Simulation summary

| crystal | symmetry | theory | remark | excess enthalpy over a mechanical mixture of C2/m Ba3Mg2As4 and C2/m Sr3Mg2As4 [meV atom⁻¹] |
|---|---|---|---|---|
| BaSr2Mg2As4 | C2/m | PBEsol+D3(BJ) | doubtful: it includes the strain energy of another functional's geometry | 20.59 |
| Ba2SrMg2As4 | C2/m | GGA-PBEsol | - | -11.32 |